DFT results

formula	space group	system	method	result	observed
H8N2ClF	F-43m	at 5 GPa	DD-PBE0	calculated smallest direct gap 9.692 eV	-
MgAgAs-type TiPtGe	-	+3.6% shear strain between [001] and [110]	HSE	calculated smallest direct gap 2.472 eV; hole mass (harmonic mean over directions) 0.590 m_e; energy relative to the unstrained cell 6.647 meV/atom; shear stress 3.398 GPa	-
trigonal bismuth selenide	P31c	-	HSE	calculated smallest direct gap 1.311 eV	Bi2Se3 (R-3m): band gap 0.3 eV (298 K)
monoclinic Cu2MgGeS2Se2	C2	-	HSE12	calculated smallest direct gap 2.079 eV	-
trigonal AlB2N2P	P3m1	at 6 GPa	ωB97X	calculated smallest direct gap 6.767 eV	-
rhombohedral ordered Mg0.2Zn0.8S0.4Se0.6	R3m	-	HSE	calculated smallest direct gap 2.715 eV	-
trigonal RhC6N6H3	P-31m	+1.2% biaxial strain in the (0001) plane	HSE	calculated smallest direct gap 7.102 eV; hole mass (harmonic mean over directions) 3.263 m_e; energy relative to the unstrained cell 0.241 meV/atom; mean in-plane stress, positive in tension 0.240 GPa	-
3R-Lu2CCl2	-	-1% uniaxial strain along [1-100]	LDA (VWN)	calculated smallest direct gap 0.864 eV	-
cubic Na3SeH	Pm-3m	-	HSE	calculated smallest direct gap 4.017 eV	-
monoclinic SiIBr2	C2/m	-	HSE06+D3	calculated smallest direct gap 4.654 eV; hole mass (harmonic mean over directions) 1.757 m_e	-
tetragonal ordered Hf0.75Zr0.25O2	P-4m2	-	SCAN	calculated smallest direct gap 4.927 eV	-
orthorhombic ordered Au2Cd0.5Hg0.5Br4	Amm2	on the lattice of Ag4CdHgBr8	HSE	calculated smallest direct gap 2.029 eV; median energy of the optical transitions 6.932 eV	-